Q: What does optB88-vdW give for orthorhombic PbBa2F6 in #71?
A: The E_f is -3.81 eV/atom.

Q: What does LAK give for SbTe2 in C2/m?
A: The electronic density of states near the Fermi level (within about 0.2 eV) is 0.424 states/eV per atom.